Calculated properties

junction between CdSe and Cd0.5625Mg0.4375S0.25Se0.75 (substrate: ZnTe(001)) by HSE06 + spin-orbit coupling → conduction band offset ΔEc (positive if lower in CdSe) 0.519 eV, valence band offset ΔEv (positive if lower in Cd0.5625Mg0.4375S0.25Se0.75) 0.358 eV, calculated band gap of CdSe 1.381 eV, calculated band gap of Cd0.5625Mg0.4375S0.25Se0.75 2.258 eV
WO3 (001) (monoclinic tungsten trioxide structure) covered by CuPd (110) by r2SCAN+rVV10 → separation between the metal and substrate slabs 1.69 angstrom
cubic YPd3 (110) on a hexagonal CaIn2P2 (10-10) substrate by r2SCAN+rVV10 with HSE06 band edges (remark: this method failed a lab check: a barrier's change between two metals on one substrate) → Schottky barrier to the conduction band 1.24 eV, Schottky barrier to the valence band -0.10 eV
cubic SrPd2 (100) on a tetragonal SnO (001) substrate by r2SCAN+rVV10 (remark: this method failed a lab check: work of separation) → work of separation 1.49 J/m2
NiGe (011) (MnP structure) covered by Sc (0001) by r2SCAN+rVV10 (remark: this method failed its lab check) → work of separation 3.80 J/m2, metal–substrate work of adhesion Wa (not exceeding 2σ_metal) 3.00 J/m2, contact angle (CA) 0 degrees
orthorhombic W2C (010) on a hexagonal NbAu2 (10-10) substrate by r2SCAN+rVV10 → work of separation 5.50 J/m2, shortest interatomic distance across the interface 2.10 angstrom, contact potential difference Φ(W2C) − Φ(NbAu2) -0.13 eV
Ni(111) on N-ended Ta2N(−12−11) (ε-Fe2N structure) by r2SCAN+rVV10 → separation between the metal and substrate slabs 1.22 angstrom
amorphous SiO2/largely crystalline HfO2 with a layer of Y-Sr oxide containing 75% Y and 25% Sr by r2SCAN meta-GGA (remark: a learned potential made the glass) → Vth change -0.587 V, increase in stack thickness 2.568 angstrom, E_form per cation w.r.t. crystalline oxide -0.387 eV
Pm-3n Nb3Te(110) on P-6m2 WC(10-10) by r2SCAN+rVV10 → work of separation 5.09 J/m2, shortest interatomic distance across the interface 2.01 angstrom, contact potential difference Φ(Nb3Te) − Φ(WC) -1.79 eV
GeI2 on PdS2 by HSE06 with r2SCAN's spin-orbit shift → calculated band gap of PdS2 2.214 eV, calculated band gap of GeI2 2.665 eV
hexagonal MoP (10-11) on a hexagonal ScB2 (10-11) substrate by r2SCAN+rVV10 → work of separation 3.92 J/m2, shortest interatomic distance across the interface 2.10 angstrom, contact potential difference Φ(MoP) − Φ(ScB2) 0.62 eV
VNi2Ga/Si (100) by r2SCAN with HSE06 band edges (remark: this method failed its lab check) → Schottky barrier to the conduction band 0.54 eV, Schottky barrier to the valence band 0.58 eV